optB88-vdW//PBE0-D3(BJ) predicts that the gas-phase reaction Co2(CO)8 → 2 Co(CO)4 (remark: not checked against measurements) has a dissociation enthalpy at 298 K of 141.4 kJ/mol.

DFT (r2SCAN) gives a Mo interstitial defect (Mo_i) in hexagonal La2O3 (remark: the spin is unsure; a lower state may be missing) a unpaired electrons (charge +6) of 0.0, a unpaired electrons (charge +4) of 2, a unpaired electrons (charge +3) of 3, a unpaired electrons (charge +2) of 0.0, a unpaired electrons (charge +1) of 1 and a unpaired electrons (charge 0) of 0.0.

HSE06 on r2SCAN geometries predicts that an O atom (bonded to 3 In and 1 Ga; to 3 In without the defect; 3.58 Å from the defect) at an O vacancy (charge 0; the missing O was bonded to 2 In and 1 Zn; nearest metals In at 1.6 Å, In at 1.7 Å, Zn at 2.2 Å, Ga at 3.2 Å and Zn at 3.3 Å) in underdense amorphous InGaZnO4 of density 5.24 g/cm³ (remark: such values missed their lab check; a learned potential made the glass) has a quadrupole coupling C_Q of ¹⁷O of 2.06 MHz.

RPBE//rev-vdW-DF2 predicts that the dissociation of Al(acac)Cl2* into AlCl2* and acac* on Al/Ni-terminated NiAl(110) (acac: acetylacetonate) (remark: this method puts whole depositions too far uphill) has a reaction energy (each species adsorbed separately) of 0.41 eV.